First-principles data

Compound & Symmetry & Method & Result \\
\hline
Ca2CoRhN2 (calcium cobalt rhodium nitride) & Pmmm & r²SCAN & mean Bader basin volume V_Bader of Ca 12.6 Å^3; mean Bader basin volume V_Bader of Co 18.1 Å^3; mean Bader basin volume V_Bader of Rh 23.0 Å^3; mean Bader basin volume V_Bader of N 13.5 Å^3 \\
Sr2Ga7Ge & P-4m2 & r²SCAN & mean Bader basin volume V_Bader of Sr 19.5 Å^3; mean Bader basin volume V_Bader of Ga 21.4 Å^3; mean Bader basin volume V_Bader of Ge 23.7 Å^3 \\
BaSn4 & I4/mmm & r²SCAN & mean Bader basin volume V_Bader of Ba 30.6 Å^3; mean Bader basin volume V_Bader of Sn 33.1 Å^3 \\
intermetallic TaV4Ru5 & P4/mmm & r²SCAN & mean Bader basin volume V_Bader of Ta 15.0 Å^3; mean Bader basin volume V_Bader of V 9.1 Å^3; mean Bader basin volume V_Bader of Ru 17.5 Å^3 \\
BaLaSi4N7 & P63mc & r²SCAN & mean Bader basin volume V_Bader of Ba 23.1 Å^3; mean Bader basin volume V_Bader of La 17.4 Å^3; mean Bader basin volume V_Bader of Si 3.6 Å^3; mean Bader basin volume V_Bader of N 16.0 Å^3 \\
Ca2MgPd4Si3 (calcium magnesium palladium silicide) & P-4m2 & r²SCAN & mean Bader basin volume V_Bader of Ca 13.5 Å^3; mean Bader basin volume V_Bader of Mg 6.1 Å^3; mean Bader basin volume V_Bader of Pd 23.7 Å^3; mean Bader basin volume V_Bader of Si 17.6 Å^3 \\
Zn5SeS4 & I-4m2 & r²SCAN & mean Bader basin volume V_Bader of Zn 13.4 Å^3; mean Bader basin volume V_Bader of Se 29.6 Å^3; mean Bader basin volume V_Bader of S 26.3 Å^3 \\
Cs2K2IrO4 & C2/m & r²SCAN & mean Bader basin volume V_Bader of Cs 33.8 Å^3; mean Bader basin volume V_Bader of K 20.5 Å^3; mean Bader basin volume V_Bader of Ir 21.6 Å^3; mean Bader basin volume V_Bader of O 16.3 Å^3 \\
Tl3Ce3FeSe8 & R-3m & r2SCAN+rVV10 & mean Bader basin volume V_Bader of Tl 31.8 Å^3; mean Bader basin volume V_Bader of Ce 20.7 Å^3; mean Bader basin volume V_Bader of Fe 12.1 Å^3; mean Bader basin volume V_Bader of Se 34.7 Å^3 \\
VGa2Al8 & C2/m & r²SCAN & mean Bader basin volume V_Bader of V 13.8 Å^3; mean Bader basin volume V_Bader of Ga 19.8 Å^3; mean Bader basin volume V_Bader of Al 14.9 Å^3 \\
Re3As7 (rhenium arsenide) & Im-3m & r²SCAN & mean Bader basin volume V_Bader of Re 15.5 Å^3; mean Bader basin volume V_Bader of As 17.6 Å^3 \\
LaZrSe3 & C2/m & r2SCAN+rVV10 & mean Bader basin volume V_Bader of La 21.5 Å^3; mean Bader basin volume V_Bader of Zr 14.5 Å^3; mean Bader basin volume V_Bader of Se 31.0 Å^3 \\
intermetallic TiV2Ir9 & P4/mmm & r²SCAN & mean Bader basin volume V_Bader of Ti 8.3 Å^3; mean Bader basin volume V_Bader of V 8.4 Å^3; mean Bader basin volume V_Bader of Ir 15.8 Å^3 \\
Ni12Pt2Ge7 & P-6 & r²SCAN & mean Bader basin volume V_Bader of Ni 11.1 Å^3; mean Bader basin volume V_Bader of Pt 17.7 Å^3; mean Bader basin volume V_Bader of Ge 12.6 Å^3 \\
orthorhombic Ca2Si & Pnma & r²SCAN & mean Bader basin volume V_Bader of Ca 16.3 Å^3; mean Bader basin volume V_Bader of Si 50.1 Å^3 \\
SrLa2Cu2O6 & I4/mmm & r2SCAN+U & mean Bader basin volume V_Bader of Sr 15.4 Å^3; mean Bader basin volume V_Bader of La 18.2 Å^3; mean Bader basin volume V_Bader of Cu 10.0 Å^3; mean Bader basin volume V_Bader of O 12.6 Å^3 \\
Ba2Mn2O5 & Pbam & r2SCAN+U & mean Bader basin volume V_Bader of Ba 21.7 Å^3; mean Bader basin volume V_Bader of Mn 9.7 Å^3; mean Bader basin volume V_Bader of O 12.8 Å^3 \\
Cs2ReI4Cl2 & C2/m & r2SCAN+rVV10 & mean Bader basin volume V_Bader of Cs 37.8 Å^3; mean Bader basin volume V_Bader of Re 16.0 Å^3; mean Bader basin volume V_Bader of I 46.0 Å^3; mean Bader basin volume V_Bader of Cl 32.4 Å^3 \\
C2H8Cl2CoN4S2 & Cc & r2SCAN+rVV10 & mean Bader basin volume V_Bader of Co 12.8 Å^3; mean Bader basin volume V_Bader of C 6.2 Å^3; mean Bader basin volume V_Bader of N 16.2 Å^3; mean Bader basin volume V_Bader of H 3.2 Å^3; mean Bader basin volume V_Bader of S 28.8 Å^3; mean Bader basin volume V_Bader of Cl 32.4 Å^3 \\
LuFeH5 (lutetium iron hydride) & Cmcm & r²SCAN & mean Bader basin volume V_Bader of Lu 12.9 Å^3; mean Bader basin volume V_Bader of Fe 10.3 Å^3; mean Bader basin volume V_Bader of H 5.6 Å^3 \\
intermetallic Ba3Zn5 & P63/mmc & r²SCAN & mean Bader basin volume V_Bader of Ba 30.9 Å^3; mean Bader basin volume V_Bader of Zn 25.7 Å^3 \\
SrPt3Al5 & Cmcm & r²SCAN & mean Bader basin volume V_Bader of Sr 19.6 Å^3; mean Bader basin volume V_Bader of Pt 37.1 Å^3; mean Bader basin volume V_Bader of Al 7.5 Å^3 \\
hexagonal TbPdAl & - & r²SCAN & mean Bader basin volume V_Bader of Tb 17.3 Å^3; mean Bader basin volume V_Bader of Pd 28.2 Å^3; mean Bader basin volume V_Bader of Al 14.0 Å^3 \\
LiVHP3O10 & P2/c & r2SCAN+U & mean Bader basin volume V_Bader of Li 4.0 Å^3; mean Bader basin volume V_Bader of V 7.9 Å^3; mean Bader basin volume V_Bader of H 1.2 Å^3; mean Bader basin volume V_Bader of P 2.8 Å^3; mean Bader basin volume V_Bader of O 17.1 Å^3 \\
CdReF6 (cadmium rhenium fluoride) & R-3 & r²SCAN & mean Bader basin volume V_Bader of Cd 14.4 Å^3; mean Bader basin volume V_Bader of Re 11.6 Å^3; mean Bader basin volume V_Bader of F 15.0 Å^3 \\
intermetallic YFeAl3 & Pnma & r²SCAN & mean Bader basin volume V_Bader of Y 17.1 Å^3; mean Bader basin volume V_Bader of Fe 28.3 Å^3; mean Bader basin volume V_Bader of Al 14.7 Å^3 \\
intermetallic Ba2Zn2Bi3 & Cmcm & r2SCAN+rVV10 & mean Bader basin volume V_Bader of Ba 29.0 Å^3; mean Bader basin volume V_Bader of Zn 19.2 Å^3; mean Bader basin volume V_Bader of Bi 40.8 Å^3 \\
Zr3InN (zirconium indium nitride) & C2/m & r²SCAN & mean Bader basin volume V_Bader of Zr 18.2 Å^3; mean Bader basin volume V_Bader of In 27.8 Å^3; mean Bader basin volume V_Bader of N 12.1 Å^3 \\
Ba2InO3I & P4/nmm & r2SCAN+rVV10 & mean Bader basin volume V_Bader of Ba 24.4 Å^3; mean Bader basin volume V_Bader of In 12.6 Å^3; mean Bader basin volume V_Bader of O 15.2 Å^3; mean Bader basin volume V_Bader of I 45.2 Å^3 \\
intermetallic Mn4Zn5Ga2 & P2/m & r²SCAN & mean Bader basin volume V_Bader of Mn 13.2 Å^3; mean Bader basin volume V_Bader of Zn 15.3 Å^3; mean Bader basin volume V_Bader of Ga 15.9 Å^3 \\
CoIrAs6 & C2/m & r²SCAN & mean Bader basin volume V_Bader of Co 11.6 Å^3; mean Bader basin volume V_Bader of Ir 19.1 Å^3; mean Bader basin volume V_Bader of As 19.2 Å^3 \\
SrP8N14 & Cmcm & r²SCAN & mean Bader basin volume V_Bader of Sr 17.7 Å^3; mean Bader basin volume V_Bader of P 3.4 Å^3; mean Bader basin volume V_Bader of N 15.9 Å^3 \\